Simulation summary

Formula; System; Functional; Remark; Thermodynamic transition level ε(+2/+1) relative to the valence band maximum of amorphous InGaZnO4 [eV]; Thermodynamic transition level ε(+1/0) relative to the valence band maximum of amorphous InGaZnO4 [eV]
C on O's site near the interface of amorphous SiO2 on amorphous InGaZnO4 (model 2); 3.4 Å into the amorphous InGaZnO4 from interface 2; r²SCAN; "one site in one model; one charge is only metastable; the glass itself may hold the carrier; includes a wider rearrangement of the stack; the same calculation in HSE06 missed its lab check"; 2.13; 1.82